Calculations on Sr<sub>2</sub>NiRu<sub>3</sub>Ge<sub>4</sub> [C222] with r2SCAN (remark: doubtful: the cell and its end members may not have kept one structure) yield an E<sub>mix</sub> (ref. SrRu<sub>2</sub>Ge<sub>2</sub> and SrNi<sub>2</sub>Ge<sub>2</sub>, both I4/mmm) of -8.974 meV/atom.
Calculations on SrNiRuGe2 [F222] with rev-vdW-DF2 (remark: doubtful: it includes the strain energy of another functional's geometry) yield an E<sub>mix</sub> (ref. SrRu<sub>2</sub>Ge<sub>2</sub> and SrNi<sub>2</sub>Ge<sub>2</sub>, both I4/mmm) of 1.139 meV/atom.